{"compound": "a-InGaZnO4 cooled at a rate of 3 × 10¹² K/s", "system": "Ga atom (bonded to 5 O; 3.76 Å from the defect) at interstitial H (charge -1; as a hydroxyl; nearest metals Ga at 2.4 Å, Zn at 2.5 Å, Ga at 2.5 Å, Zn at 2.7 Å and Zn at 2.8 Å)", "method": "HSE06 on r2SCAN geometries", "remark": "such values missed their lab check; a learned potential made the glass; it may ionize in a larger cell; metals trap two of the electrons, and in HSE06 such forms are almost never as stable as charge +1; includes a lasting rearrangement of the glass", "nuclear quadrupole coupling constant C_Q of ⁷¹Ga [MHz]": -10.1}